DFT results

Within r2SCAN+rVV10, the Wulff shape of monoclinic (P21/c) Hf0.5Zr0.5O2 (with water at a chemical potential of -1.5 eV from a free molecule's energy at 0 K, built from the faces (-101), (-111), (001), (010), (011), (100), (101), (110), (111)) (remark: not checked against measurements) is found to have an area share of the (011) faces of 10 %, an area share of the (110) faces of 10 % and an area share of the (101) faces of 0.0 %.
an unsupported 8-cation-layer ZrO2 (-101) slab cleaved from the monoclinic P21/c phase (εxx = εyy = +3%, clean slab) was studied in r2SCAN+rVV10 (remark: not checked against measurements; the k-mesh can miss a band edge), where its depth of the bulk conduction band minimum below the mean vacuum level of the two faces equals 2.36 eV.
gaseous Sn(C12H26N2) (C12H26N2 has SMILES CC([N-]C(C)(C)C)C(C)[N-]C(C)(C)C) (from the crystal with space group P21/c, 8 formula units per primitive cell) was studied in rev-vdW-DF2, where its permanent dipole moment equals 0.35 D and its mean r(Sn–N) equals 2.075 angstrom.
Within r2SCAN+rVV10, the reaction Al-N + HCl → Al-Cl + H-N of one molecule with one Al-N bond in AlN (amorphous) (at one representative 1.92 Å Al–N bond, attacked Al coordinated by 4 N, leaving N by 4 Al at 102°, 106° and 124° to that bond) (remark: a learned potential made the glass; the molecule falls apart with no barrier) is found to have a theoretical Γ-point band gap of the product supercell of 3.10 eV.
tetragonal Cd4Pt2Sr in No. 136 (DFT-r2SCAN optimised crystal structure) was studied in LAK, where its average carrier speed at the Fermi level equals 9.02 ×10⁵ m/s.
A zinc interstitial defect in zinc-blende Si0.5Ge0.5 in No. 216 (an ordered alloy, charge 0, atom: Si with 4 Ge at 2.41 to 2.46 Å and 1 Zn at 2.47 Å, 2.5 Å from the defect) was studied in PBEsol ΔSCF on r2SCAN geometries (remark: such values missed their lab check; one k-point can split like atoms by about 0.3 eV; the frozen core may make Si's shifts 10 to 20% too large), where its Si 2p BE shift vs. pristine crystal equals 0.12 eV.
Within transition-state theory on r2SCAN+rVV10 (no better than guessing on published processes), the initial uptake of RuO4 after the inhibitor trichloro(propyl)silane (100 Pa; a layer with a one-molecule gap in each cell wherever it stays) on bare TiN(100) versus amorphous SiO2 with 4.1 OH per nm² (precursor at 10 Pa) (remark: this method missed its lab check on sticking probabilities; first steps on ideal surfaces, not a film's selectivity; one patch of a glass that a learned potential made; the limits are for a further step that takes 1 s or no time; the slab has a lower form; this approach missed its lab check on selectivity; uptake on TiN(100) may be too high) is found to have a lower bound of log10 of the TiN(100)-to-SiO2 uptake-rate ratio at 250 °C of 10.0, a lower bound of log10 of the TiN(100)-to-SiO2 uptake-rate ratio at 350 °C of 9.1, an upper bound on log10(r_TiN(100)/r_SiO2) at 250 °C of 22.0 and an upper bound on log10(r_TiN(100)/r_SiO2) at 350 °C of 21.1.
A C atom (bonded to 3 C) of intact adsorbed Pt(MeCp)Me3 on O-precovered Ru(0001) (0.25 ML, hcp sites, 2×2) (0.99 nm⁻² coverage) was studied in PBEsol ΔSCF on r2SCAN+rVV10 geometries (remark: its lab check passed, but had no case like this; partly dissociated, with a bond stretched by over 18%), where its C 1s XPS peak position on a Fermi-referenced binding-energy scale calibrated with one measured line equals 283.79 eV.
Within HSE06, a pair made of oxygen on the nitrogen site and a gallium-site vacancy in wurtzite gallium(III) nitride in No. 186 (charge +1, spin 3/2, about Cs symmetry, nucleus: Ga with 4 N at 1.93 to 1.95 Å, 1.94 Å from the atom with the most spin, mean of 2 alike) (remark: a state with opposed spins is lower; the ground state is unsure; the isotropic part lacks core polarization) is found to have a ⁶⁹Ga isotropic hyperfine coupling of -33.9 MHz and a dipolar hyperfine coupling T(⁶⁹Ga) (A∥ = A_iso + 2T) of 0.33 MHz.
*H2O → *OH + *H on Rh(111) predosed with oxygen to 11.9 atoms nm⁻² (periodic surface cell of 1.01 square nanometres) was studied in optB88-vdW//rev-vdW-DF2 (remark: not checked against measurements), where its reaction energy E_rxn, non-interacting separate adsorbates equals 1.41 eV.
the gas-phase dissociation TaCl4(NHMe) → TaCl3(NHMe) + Cl was studied in r2SCAN-D4//ωB97X-D3(BJ) (remark: not checked against measurements), where its bond cleavage energy at 0 K equals 3.98 eV.
Within r2SCAN on HSE06 geometries, a pair made of a native carbon interstitial and a hydrogen interstitial defect in 4H-silicon carbide (4H polytype, charge 0, spin 1/2, about Cs symmetry, nucleus: Si with 4 C at 1.77 to 1.89 Å, 1.77 Å from the atom with the most spin) is found to have a Voronoi spin population of the atom of 0.005 electrons.